First-principles data

HSE06 gives CuSbOS (Pbcm) a computed electronic band gap of 1.56 eV.
HSE06 predicts that InH₂ (P1) has a computed electronic band gap of 0.00 eV.
HSE06 gives RbBa₂ReO₆ (P2₁/c) a computed electronic band gap of 3.47 eV.
HSE06 predicts that LiAlCr₄S₈ (F4̄3m) has a computed electronic band gap of 2.58 eV.